We ran SevenNet-l3i5 (machine-learned potential) on AlMg$_{2}$NO$_{2}$ (Cmc2$_{1}$) and found that its cell volume per atom is 11.8 Å³ per atom.
We ran r²SCAN+D3(BJ) on In4Se5S (Cm) and found that its cell volume per atom is 25.5 Å³ per atom.
We ran PET-OMAD-S (machine-learned potential) on AuCuBa$_{2}$ (P6$_{3}$/mmc) and found that its elastic-constant Debye temperature T$_{D}$ is 184.7 K.
We ran r2SCAN meta-GGA on InNiSn (P4/nmm) and found that its bulk resistivity × MFP, c direction is 20.53 10⁻¹⁶ Ω m².